First-principles data

Formula, Space group, System, Functional, Remark, Result
Sn2Ge2SeSTe2, Pm, 1 + 1 superlattice, MACE-MPA-0 (machine-learned potential), -, bulk modulus 32 GPa
W2IrRh, Pmma, (1+1) SL, AM05, -, density of states within about 0.4 eV of the Fermi level 0.672 states/eV per atom
HfTiZr2S2Se6, Pm, (1+1) SL, r2SCAN+D3(BJ), -, formation energy -1.57 eV per atom
ZnSiPSb, Cc, -, DFT-LDA, doubtful: it includes the strain energy of another functional's geometry, formation energy -0.09 eV per atom